tetragonal Co$_2$Ti$_3$Zn (space group P4/mmm); HSE06; wavenumber of the lowest-lying optical phonon at the Brillouin zone centre (negative if imaginary): 71.81 cm-1
monoclinic Cd$_2$HgMgSSe$_3$ (space group Pm); optB88-vdW; computed direct band gap: 0.397 eV
Mo3S3Se2Te (space group P3m1); r²SCAN+rVV10; wavenumber of the lowest-lying optical phonon at the Brillouin zone centre (negative if imaginary): 16.40 cm-1
trigonal BeS$_5$Se$_3$Zn$_7$ (space group P3m1); PET-OMat-S+D3(BJ) (machine-learned potential); Voigt–Reuss–Hill shear modulus: 33.13 GPa; E$_{Hill}$: 86.20 GPa; elastic constant C$_{11}$: 117.6 GPa; elastic constant C$_{12}$: 53.29 GPa; elastic constant C$_{13}$: 42.15 GPa; elastic constant C$_{33}$: 140.3 GPa
rhombohedral InN$_2$Sc (space group R$\bar{3}$m), +2.4% biaxial strain in (0001), no Poisson relaxation; HSE06; computed bandgap: 2.9 eV
trigonal Al$_5$As$_5$GaSb (space group P3m1), -3% (0001) biaxial strain; GFN1-xTB (tight binding); wavenumber of the lowest-lying optical phonon at the Brillouin zone centre (negative if imaginary): -43.87 cm-1
orthorhombic Cu$_2$ORb$_2$Se (space group Amm2); r2SCAN; wavenumber of the lowest-lying optical phonon at the Brillouin zone centre (negative if imaginary): -28.90 cm-1; ⟨ε$_∞$⟩: 3.858; n$_{avg}$ (long-wavelength limit, mean over directions): 1.964
trigonal C$_2$GePb$_2$Sn (space group P3m1); LDA (remark: doubtful: it includes the strain energy of another functional's geometry); formation enthalpy: 1.0 eV atom⁻¹
tetragonal IrNiSi$_2$Zr (space group I$\bar{4}$m2); PBEsol; formation enthalpy: -0.9 eV atom⁻¹
monoclinic HgSeTe$_4$Zn$_4$ (space group Cm), +1.5% (001) biaxial strain; Stillinger-Weber (force field); V/N: 28 Å^3/atom
rhombohedral PbSi$_3$Sn$_6$ (space group R3m); HSE06; computed bandgap: 0.0 eV
rhombohedral Br$_2$HK (space group R$\bar{3}$m), uniaxial strain ε = -1.2% along [1$\bar{1}$00]; rSCAN; computed direct band gap: 5.159 eV